formula  space group  functional  result
Y8Sn3SbTe4  R-3m  r2SCAN+rVV10  absorption cross section per particle volume (C_abs/V) for a small sphere immersed in water, 400 to 700 nm 15 μm²/μm³; absorption cross section per particle volume (C_abs/V) for a small sphere immersed in water, 700 to 1350 nm 5.4 μm²/μm³
strontium protactinium neptunium nitride Sr₄PaNp₃N₈  #166  DFT (r2SCAN)  Sr 4d partial density of states at the Fermi level per eV per Sr atom 0.13; Pa 6d partial density of states at the Fermi level per eV per Pa atom 0.053; Pa 5f partial density of states at the Fermi level per eV per Pa atom 0.16; Np 6d partial density of states at the Fermi level per eV per Np atom 0.14; Np 5f partial density of states at the Fermi level per eV per Np atom 0.77; N 2p partial density of states at the Fermi level per eV per N atom 0.041